{"compound": "NiRu2Pt", "space_group": "Pmm2, #25", "method": "r2SCAN", "principal EFG component Vzz at the Pt site [×10²¹ V/m²]": -5.27, "η of the EFG at Pt": 0.42}
{"compound": "Rh5Pt4", "space_group": "I4/mmm, #139", "method": "r2SCAN", "principal EFG component Vzz at the Pt site [×10²¹ V/m²]": -0.47, "η of the EFG at Pt": 0.01}
{"compound": "La3IrAg2", "space_group": "Cmmm, #65", "method": "r2SCAN", "principal EFG component Vzz at the Ir site [×10²¹ V/m²]": -6.87, "η of the EFG at Ir": 0.66, "magnitude of the Ir quadrupole coupling constant [MHz]": 136, "highest nuclear quadrupole resonance frequency of iridium [MHz]": 72.5}
{"compound": "LaAuSn", "space_group": "P63/mmc, #194", "method": "r2SCAN", "principal EFG component Vzz at the La site [×10²¹ V/m²]": 0.20, "magnitude of the La quadrupole coupling constant [MHz]": 0.996, "highest nuclear quadrupole resonance frequency of lanthanum [MHz]": 0.213, "principal EFG component Vzz at the Au site [×10²¹ V/m²]": 36.6, "η of the EFG at Au": 0.00}
{"compound": "Li2AgAuI4", "space_group": "I-42m, #121", "method": "r2SCAN+rVV10", "principal EFG component Vzz at the Au site [×10²¹ V/m²]": -0.34, "η of the EFG at Au": 0.00, "magnitude of the Au quadrupole coupling constant [MHz]": 4.43, "highest nuclear quadrupole resonance frequency of gold [MHz]": 2.22}
{"compound": "Y2IrPd3Ge4", "space_group": "P4mm", "method": "r2SCAN", "principal EFG component Vzz at the Ir site [×10²¹ V/m²]": 1.97, "η of the EFG at Ir": 0.00, "magnitude of the Ir quadrupole coupling constant [MHz]": 38.9, "highest nuclear quadrupole resonance frequency of iridium [MHz]": 19.4}
{"compound": "Mg2Ir2Zn3", "space_group": "C2/m", "method": "r2SCAN", "principal EFG component Vzz at the Ir site [×10²¹ V/m²]": 19.4, "η of the EFG at Ir": 0.92}
{"compound": "Mg2Ir3P", "space_group": "R-3m, #166", "method": "r2SCAN", "principal EFG component Vzz at the Ir site [×10²¹ V/m²]": -21.2, "η of the EFG at Ir": 0.35}
{"compound": "PtInTe4", "space_group": "C2/m, #12", "method": "r2SCAN+rVV10", "principal EFG component Vzz at the Pt site [×10²¹ V/m²]": 3.92, "η of the EFG at Pt": 0.48}
{"compound": "KAuSe", "space_group": "Cmcm, #63", "method": "r2SCAN+rVV10", "principal EFG component Vzz at the Au site [×10²¹ V/m²]": -47.6, "η of the EFG at Au": 0.09}
{"compound": "Ti4IrAl", "space_group": "C2/m, #12", "method": "r2SCAN", "principal EFG component Vzz at the Ir site [×10²¹ V/m²]": 12.8, "η of the EFG at Ir": 0.90, "magnitude of the Ir quadrupole coupling constant [MHz]": 252, "highest nuclear quadrupole resonance frequency of iridium [MHz]": 142}
{"compound": "Cs3K2AuSb2", "space_group": "R-3m, #166", "method": "r2SCAN+rVV10", "principal EFG component Vzz at the Au site [×10²¹ V/m²]": -52.9, "η of the EFG at Au": 0.00}
{"compound": "TiF2", "space_group": "Pc, #7", "method": "r2SCAN+U+rVV10", "principal EFG component Vzz at the Ti site [×10²¹ V/m²]": -3.72, "η of the EFG at Ti": 0.18, "magnitude of the Ti quadrupole coupling constant [MHz]": 22.2, "highest nuclear quadrupole resonance frequency of titanium [MHz]": 4.74}
{"compound": "Co5PtAl6", "space_group": "Cmmm, #65", "method": "r2SCAN", "principal EFG component Vzz at the Pt site [×10²¹ V/m²]": -2.01, "η of the EFG at Pt": 0.85}
{"compound": "Sc3Ni2Ir", "space_group": "P4/mmm", "method": "r2SCAN", "principal EFG component Vzz at the Ir site [×10²¹ V/m²]": 5.83, "η of the EFG at Ir": 0.00, "magnitude of the Ir quadrupole coupling constant [MHz]": 115, "highest nuclear quadrupole resonance frequency of iridium [MHz]": 57.5}
{"compound": "K3Ir(CN)6", "space_group": "Pbcn", "method": "r2SCAN", "principal EFG component Vzz at the Ir site [×10²¹ V/m²]": -2.67, "η of the EFG at Ir": 0.17, "magnitude of the Ir quadrupole coupling constant [MHz]": 52.6, "highest nuclear quadrupole resonance frequency of iridium [MHz]": 26.4}